{"formula": "borosilicate glass with an atomic ratio B:Si = 4:15 (modeled as Si30B8O72)", "case": "reaction Si-O + HCl → Si-Cl + H-O of one molecule with one Si-O bond, at one 1.62 Å bond picked for a low transition state, with the attacked Si bonded to 4 O, and the leaving O to 2 Si at an angle of 127° to the bond", "xc": "r²SCAN+rVV10", "remark": "the glass is a bond-switching model; rough, as the saddle's unstable mode wasn't resolved", "zero-point energy correction to the transition-state energy relative to the free gas and the empty glass [eV]": 0.08}
{"formula": "organosilica glass (SiCOH) with equimolar CH3 and Si (model composition Si22C22O33H66)", "case": "reaction Si-O + H2S → Si-SH + H-O of one molecule with one Si-O bond, at one 1.64 Å bond picked for a low transition state, with the attacked Si bonded to 3 O and 1 C, and the leaving O to 2 Si at an angle of 127° to the bond", "xc": "r²SCAN+rVV10", "remark": "the glass is a bond-switching model; rough, as the saddle's unstable mode wasn't resolved", "zero-point energy correction to the transition-state energy relative to the free gas and the empty glass [eV]": 0.10}
{"formula": "mono-H-terminated Ge(110), one H per top-layer Ge", "case": "etch step (*Ge)(*GeH)2GeI + I(g) → (*GeH)2GeI2 + *Ge• (I• breaking the Ge-Ge back bond), 1.36 nm² cell", "xc": "r²SCAN+rVV10", "remark": "without the halogen atom's spin-orbit coupling", "difference in zero-point vibrational energy between the transition state and the separated reactants [eV]": 0.00, "ΔZPE_ads (before reaction) [eV]": 0.01, "zero-point contribution to the reaction energy, referenced to the separated reactants and taken to the product [eV]": 0.01}
{"formula": "phosphosilicate glass with one P to eight Si (modelled as Si32P4O74)", "case": "reaction P=O + H2 → P(H)-OH of one molecule with one P=O bond, at one 1.45 Å bond picked for a low product, with the attacked P bonded to 4 O, and the double bond's O to 1 P", "xc": "r²SCAN+rVV10", "remark": "the glass is a bond-switching model; other bonds change too; the highest of 2 saddles; rough, as the saddle's unstable mode wasn't resolved; a higher saddle may lie on the way", "zero-point energy correction to the transition-state energy relative to the free gas and the empty glass [eV]": 0.24}
{"formula": "a-Hf2Si2O5N2", "case": "reaction Hf-N + H2 → Hf-H + H-N of one molecule with one Hf-N bond, at one 2.01 Å bond picked for a low transition state, with the attacked Hf bonded to 3 O and 2 N, and the leaving N to 4 Hf at angles of 96°, 103° and 151° to the bond", "xc": "r²SCAN+rVV10", "remark": "a learned potential made the glass; the attacked bond doesn't fully break", "zero-point energy correction to the transition-state energy relative to the free gas and the empty glass [eV]": 0.10}
{"formula": "a-GeSe", "case": "reaction Ge-Ge + NH3 → Ge-NH2 + H-Ge of one molecule with one Ge-Ge bond, at one 2.5 Å bond picked for a low transition state, with the attacked Ge bonded to 4 Ge, and the leaving Ge to 3 Se and 1 Ge at angles of 92°, 93° and 148° to the bond", "xc": "r²SCAN+rVV10", "remark": "a learned potential made the glass; a higher saddle may lie on the way", "zero-point energy correction to the transition-state energy relative to the free gas and the empty glass [eV]": -0.05}